| compound | system | method | remark | stable charge with the Fermi level at the VBM of GaN [e] | stable charge with the Fermi level at the CBM of GaN [e] |
|---|---|---|---|---|---|
| nitrogen vacancy (V_N) in the vicinity of the SiO2/GaN(1-100) interface | d = 1.8 Å from interface 2 into GaN, NN: 4 Ga | HISS | one site in one model; shallow levels aren't counted; the defect moves or rebonds away from this site; a charge may be bound only by the small cell | 2 | 1 |
| oxygen vacancy (V_O) in the vicinity of the Al2O3/GaN(0001) interface | amorphous Al2O3 on GaN(000-1) (N face), interface no. 2, 1.7 Å from the interface into the Al2O3, site with 3 Al nearest neighbours | HSE06 hybrid DFT | one site in one model; shallow levels aren't counted; the defect moves or rebonds away from this site; a lower structure may be missing | 2 | 0.00 |